Simulation summary

Task: estimate the rev-vdW-DF2 result for the reaction Al(CH3CH(CH2)CH3)3I* + Cu* → Al(CH3CH(CH2)CH3)2I* + Cu(CH3CH(CH2)CH3)* on Al/Cu-terminated η2-CuAl(001) (axes b < c < a) (remark: this method puts whole depositions too far uphill).
Answer: surface reaction energy ΔE, each adsorbate in its own cell -0.89 eV

Q: What does r2SCAN+rVV10 give for the Al(111)/Al0.67Sc0.33N(0001)/Mo(110) capacitor, listed top to bottom, with wurtzite Al0.67Sc0.33N, short-circuited (8 cation planes thick, ordered alloy with zigzag chains of the rarer cation, bcc Mo and fcc Al strained to fit the film, abrupt single-domain model, polarized away from the top interface, planes counted from the interface that the polarization points away from) (remark: not checked against measurements; an electrode reconstructed)?
A: The electronic density of states D(EF) in cation layer 7 is 0.011 per eV per cation and the electronic density of states D(EF) in cation layer 8 is 0.053 per eV per cation.

Task: estimate the B2GP-PLYP-D3(BJ)//ωB97X-D3(BJ) result for the gas-phase dissociation Ru(NH2)(hfac)(CO)2 → Ru(NH2)(CO)2 + hfac (hfac: hexafluoroacetylacetonato) (remark: not checked against measurements).
Answer: 0 K bond dissociation energy 3.85 eV

Q: What does HISS give for the (V_{O}–Mg_{Hf}) defect complex in ordered Hf0.5Zr0.5O2 (Pc) (2Hf+1Zr-coordinated O site (mean 2.11 Å), net spin polarization 0 μB in the +2 charge state and 1 μB in the +1 charge state) (remark: a lower electronic state was found; one charge is never the lowest (negative U); one vibration describes it poorly; the carrier changes its orbital on the way; from an extrapolated curve; such barriers missed their lab check, and real ones can be far lower)?
A: The classical electron trapping barrier from configuration-coordinate potential energy curves, defect charge +2 before capture is 0.01 eV.